formula; system; method; remark; intensity-weighted centroid of the harmonic frequencies [1/cm]
α-cristobalite SiO2(101) surface with 4.9 single silanol groups per nm²; "band of the Ru-C stretch of CH bonded to two C and Ru (2 modes per cell) at the reacting site before the step O-Ru(EtCp)* + N2H4 → O-Ru(NHNH2)* + EtCpH (earlier: Ru(EtCp)(dmpd) binds at O-H and loses dmpd as Hdmpd; dmpd = 2,4-dimethylpentadienyl), 1.6 nm² cell"; rev-vdW-DF2; "such values missed their lab check in r2SCAN+rVV10; less sure, as it couples to atoms that were held"; 433